Within HSE06+D3(BJ)//r²SCAN+rVV10, the Ag adatom on single-layer 1T-HfSe2 (remark: the same calculation in r2SCAN+rVV10 missed its lab check on metal adatoms; the program warned about an electronic state; may depend on the cell and k-mesh) is found to have an E_ads (vs. isolated atom, negative = bound) of -1.493 eV. Within optB88-vdW//rev-vdW-DF2, NH3* → NH2* + H* on Ru(10-15) already carrying 8.9 × 10¹⁴ NH/cm² (in-plane cell area 1.35 nm²) (remark: not checked against measurements) is found to have a reaction energy with each species adsorbed separately of -0.25 eV. The band of the Si-O stretch of OH bonded to Si (the higher in wavenumber of 2 such; one mode per cell) at the reacting site after the step O-Ru(EtCp)* + N2H4 → O-Ru(NHNH2)* + EtCpH (earlier: Ru(EtCp)(dmpd) binds at O-H and loses dmpd as Hdmpd; dmpd = 2,4-dimethylpentadienyl) on SiO2(101) (α-cristobalite, 4.9 single silanols/nm²) (in-plane cell area of 1.6 nm²) was studied in rev-vdW-DF2 (remark: the product may have lower forms), where its mean bond length ⟨r⟩ of the stretching bonds equals 1.619 Å. Within r²SCAN+rVV10//rev-vdW-DF2, Al(Me-amd)I2 adsorbed on Al/Cu-terminated η2-CuAl(001) (axes b < c < a) (Me-amd: N,N'-dimethylacetamidinate) (remark: the same calculation in rev-vdW-DF2 missed its lab check on binding energies) is found to have a Gibbs adsorption energy within the harmonic approximation at 200 °C and 10 Pa of -1.02 eV, a Gibbs adsorption energy within the harmonic approximation at 300 °C and 10 Pa of -0.65 eV and a Gibbs adsorption energy within the harmonic approximation at 400 °C and 10 Pa of -0.30 eV. Within r²SCAN on r²SCAN+rVV10 geometries, a surface Hf atom (bonded to 5 O and F, and to F of the adsorbate; 3.3 Å below the adsorbate-free surface's top heavy atom) beside intact adsorbed MoF6 on am-HfO2 with a surface F concentration of 6.7 at./nm² (surface concentration Γ = 0.84 nm⁻²) (remark: one small patch, and a learned potential made the glass; the surface is metastable, as it has a lower form; a bond of the surface opens) is found to have a Hf Bader charge (ground state) of 2.67 e and a final-state Bader charge of Hf, including the core-hole charge of 2.84 e. Within HSE06 on r²SCAN geometries, an O atom (bonded to 2 In and 1 Ga; 2.80 Å from the defect) at interstitial H (charge -1; as H on metal; nearest metals Ga at 1.7 Å, In at 1.8 Å, Ga at 2.7 Å, In at 3.1 Å and Ga at 3.3 Å) in In-Ga-O in the amorphous phase (In:Ga at. ratio 1:1) (remark: such values missed their lab check; a learned potential made the glass; usually not the lowest form at this charge; includes a lasting rearrangement of the glass) is found to have an oxygen-17 quadrupolar coupling C_Q of 5.39 MHz. Within r2SCAN, an As vacancy near the interface of Al2O3 on As-terminated In0.5Ga0.5As(001) (6.8 Å into the In0.5Ga0.5As from interface 1, the upper As-terminated (001) face of In0.5Ga0.5As against Al2O3, at a site bonded to 2 Ga + 2 In) (remark: one site in one model; one charge is only metastable; the same calculation in HSE06 missed its lab check) is found to have an energy of the +3/+2 transition level relative to the valence-band edge of In0.5Ga0.5As of -0.22 eV, an energy of the +3/+1 transition level relative to the valence-band edge of In0.5Ga0.5As of -0.48 eV, an energy of the +2/+1 transition level relative to the valence-band edge of In0.5Ga0.5As of -0.74 eV, an energy of the +1/0 transition level relative to the valence-band edge of In0.5Ga0.5As of 0.49 eV, an energy of the +1/-1 transition level relative to the valence-band edge of In0.5Ga0.5As of 0.47 eV and an energy of the 0/-1 transition level relative to the valence-band edge of In0.5Ga0.5As of 0.45 eV. Within PBEsol, rutile TiO2 with 2 Al for Ti and 1 O vacancy in 8 formula units (lowest arrangement found, (101) film clamped to the lattice of RuO2, space group P1) (remark: not checked against measurements; the film keeps a shear from its dopants' order) is found to have an in-plane lattice-mismatch strain via basal parameter a (negative if compressive) of -1.80 % and an in-plane epitaxial strain applied through c (positive for tension) of 4.96 %. Within r²SCAN+rVV10, (0001)-oriented wurtzite Al0.67Sc0.33N sandwiched between bottom Pt(111) and top W(110) in short circuit (8 cation planes thick, ordered alloy with zigzag chains of the rarer cation, fcc Pt and bcc W strained to fit the film, abrupt single-domain model, polarized away from the top interface) (remark: not checked against measurements) is found to have a mean out-of-plane polar cation–anion displacement δz in the bulk crystal of 0.50 Å. the reaction of the OH⁻ anion with Si(OSiH3)F2–OSiH3 (model compound for SiO2) that cleaves the Si–O linkage in water (no explicit water beyond the model, etchant concentration 1 mol·L⁻¹, associative mechanism) was studied in r²SCAN-D4/SMD//B3LYP-D4 (remark: this method missed its lab check; with so few waters the barrier may be far off), where its activation free energy at 25 °C (largest rise from the reactants or any earlier minimum) equals 67.0 kJ/mol and its log10(k_Eyring/s⁻¹) per bond at 25 °C with 1 mol/L etchant equals 1.1. Within transition-state theory on PBEsol, one adsorbed V atom at a close-packed step edge of V(110) (remark: the same calculation in r2SCAN+rVV10 missed its lab check on barriers; functionals disagree on its spin) is found to have a step-edge diffusion hop rate per path along the lower side of the step at 25 °C of 1.9e+09 s⁻¹, a step-edge diffusion hop rate per path along the lower side of the step at 100 °C of 8.4e+09 s⁻¹, a step-edge diffusion hop rate per path along the lower side of the step at 250 °C of 4.6e+10 s⁻¹ and a step-edge diffusion hop rate per path along the lower side of the step at 400 °C of 1.2e+11 s⁻¹. Within r²SCAN+rVV10 with PBEsol's Born charges and ε∞, rutile TiO2 with 2 Ti replaced by La and 1 by W in a supercell of 16 formula units (lowest-energy ordering found, stress-free lattice, symmetry P1, ideal rutile axes chosen so that a ≤ b, single domain, mechanically clamped response at 0 K) (remark: this method missed its lab check; the rutile cell is partly reconstructed; the rutile cell can't hold a distortion that may lower it; the cell is polar, so this may be a frozen ferroelectric's response; undoped rutile TiO2 comes out much too soft) is found to have a lowest principal static dielectric constant of 28.4, a second-largest eigenvalue of the total (electronic + ionic) dielectric tensor of 58.8 and a highest principal value of the static permittivity tensor of 75.0. Within r2SCAN, cleavage on the (001) plane of Ag3Sn (space group Pmmn) (D0a structure, axes b < c < a) (remark: this method missed its lab check; leaves out plastic flow and lattice trapping) is found to have a lowest mode-I Griffith critical stress intensity KG among all crack-front directions of 0.327 MPa m^0.5 and a Griffith K_Ic for the toughest crack-front direction of 0.343 MPa m^0.5. Within LAK on r²SCAN geometries, an In atom (neighbours O at 2.06, 2.12, 2.13 and 2.31 Å; nearest metal Ga at 3.11 Å; 2.02 Å from the defect) with the most spin in its sphere at an O vacancy (charge +1; the missing O was bonded to 1 In and 2 Ga; nearest metals Ga at 2.0 Å, In at 2.0 Å, Ga at 2.5 Å, Ga at 3.0 Å and Ga at 3.4 Å) in In-Ga-O in the amorphous phase (In:Ga at. ratio 1:2) (remark: a learned potential made the glass; this form is never the stable one in HSE06) is found to have a local s spin magnetization inside the PAW sphere of 0.113 electrons, a p-projected spin density integrated over the atomic PAW sphere of 0.086 electrons and an atomic d spin population ρd within the PAW radius of 0.006 electrons. The recoil ejection of H from the surface of H/Mo(110) at a coverage of 10.7 atoms/nm² (primary knock-on atom H in the topmost position, 3 H–Mo bonds to the slab, directed along the normal toward vacuum, 0.84 nm² cell, 0 K) was studied in r2SCAN (remark: this method missed its lab check on differences between elements' cohesive energies), where its unrelaxed removal energy of neutral H (all atoms fixed) equals 3.19 eV. Within PBEsol ΔSCF on r²SCAN+rVV10 geometries, a surface Ga atom (bonded to 4 O, and to N of the adsorbate; 1.9 Å below the adsorbate-free surface's top heavy atom) beside the adsorbed product of the step OH* + NH3 → NH2* + H2O on hydroxylated β-Ga2O3(010), with 5.8 terminal OH and 5.8 bridging OH per nm² (coverage 0.73 per nm²) (remark: its lab check passed, but had no case like this; the product may have lower forms) is found to have a Ga 2p3/2 binding energy shift relative to the substrate peak of 0.05 eV. Within LAK on r²SCAN geometries, a Zn atom (bonded to 4 O; 3.12 Å from the defect) at interstitial H (charge +1; as a hydroxyl; nearest metals Ga at 2.4 Å, Zn at 2.5 Å, In at 2.6 Å, In at 3.1 Å and Zn at 3.1 Å) in amorphous InGaZnO4 (cooled at 3 K/ps) (remark: such values missed their lab check; a learned potential made the glass) is found to have a ⁶⁷Zn C_Q of 26.5 MHz. Dissolved Co in TaN (space group P-62m) (rich limits set by the pure elements or spontaneous vacancies, ignoring other compounds) was studied in RPBE on r²SCAN geometries (remark: the same calculation in r2SCAN missed its lab check; may not be converged with the cell's size; this route is in doubt), where its equilibrium activation energy for diffusion by the Ta vacancy mechanism, relative to its most stable site (Ta-rich limit) equals 5.47 eV and its equilibrium activation energy Q for diffusion via Ta vacancies in the N-rich limit, measured from its lowest-energy site equals 3.50 eV. the gas-phase ligand exchange Rh(EtCp)(CO)2 + Al(CH3)3 → Rh(CH3)(CO)2 + Al(EtCp)(CH3)2 was studied in ωB97X-D3(BJ), where its Rh-C bond length in the first product (bond formed by the reaction) equals 2.04 Å, its Mayer bond order of the new Rh-C bond in the first product equals 0.86, its Hirshfeld charge of Rh in the first product equals 0.23 e, its length of the new aluminum–carbon bond in the second reaction product equals 2.25 Å, its MBO(Al–C) for the new bond in the second product equals 1.87 and its Hirshfeld atomic charge of Al in the second reaction product equals 0.48 e. Within r2SCAN, zinc-site lithium (Li_{Zn}) in zincblende SeZn (q = -1, point group Td) is found to have a mean bond length d_Li–Se from the defect Li to its 4 nearest Se atoms (64-atom host supercell, 1×1×1 k-mesh) of 2.473 Å and a total magnetic moment (spin contribution) of 0 μ_B. Within transition-state theory on HSE06-D3(BJ)//r²SCAN+rVV10 with a CCSD(T) cluster correction, the etch step (*N)2(*NH)SiF + FNO(g) → (*N)2SiF2 + *NH(NO) (FNO breaking the Si-N back bond (to *NH)) on (0001) face of beta-Si3N4 bearing 6.0 fluorine atoms and 6.0 NH groups per square nanometer (simulation cell of 1.50 nm²) (remark: r2SCAN+rVV10 missed its lab check on barriers; a lower path may exist; this method's largest rise lies between other states) is found to have a log₁₀ of the barrier-crossing rate (s⁻¹ per free site) from the gas phase at 25 °C and 1 Torr of -16.7, a log₁₀ of the barrier-crossing rate (s⁻¹ per free site) from the gas phase at 250 °C and 1 Torr of -9.4, a log₁₀ of the barrier-crossing rate (s⁻¹ per free site) from the gas phase at 600 °C and 1 Torr of -5.4, a log₁₀[k(25 °C)/s⁻¹] for reaction from the adsorbed complex of -10.2, a log₁₀[k(250 °C)/s⁻¹] for reaction from the adsorbed complex of -1.5 and a log₁₀[k(600 °C)/s⁻¹] for reaction from the adsorbed complex of 3.2. Within ωB97M-V//ωB97X-D3(BJ), the reactant complex of the gas-phase reaction RuCp2 + Si(OH)(OSiH3)3 → RuCp(OH) + Si(OSiH3)3(cyclo[CHCHCHCHCH]) (singlet; second reactant: a molecular model of a lone silanol; surface modeled: silica) (remark: not checked against measurements) is found to have a H − H(separated reactants) at 298 K of -43.5 kJ/mol. Within HSE06, C on O's site in monoclinic ZrO2 (space group P21/c) (on the O site with 3 Zr neighbours at a mean 2.09 Å, net spin 1 μB at charge +3 and 2 μB at charge +2) (remark: it has rearranged away from the named sites; one charge is never the lowest (negative U); the spin is unsure; from an extrapolated curve; such values missed their lab check) is found to have a lattice relaxation energy in charge state +2, starting from the relaxed structure of charge state +3 of 3.44 eV. Within HSE06, a complex of hafnium-site gallium and oxygen-site nitrogen (Ga_{Hf}–N_{O}) in HfO4Zr (space group Pc) (polar orthorhombic phase, Hf and Zr in alternate (001) planes, charge +1, spin 1/2, on the O site with 2 Hf and 1 Zr at a mean 2.11 Å, about C1 symmetry, nucleus: Hf with 7 O at 2.08 to 2.30 Å, 3.07 Å from the atom with the most spin) is found to have a spin density integrated over the atom's Voronoi cell of 0.008 electrons, an integrated s spin density inside the atomic PAW sphere of 0.001 electrons, a p-projected spin magnetization within the atom's PAW sphere of 0.001 electrons and a Nd↑ − Nd↓ in the atom's PAW sphere of 0.007 electrons.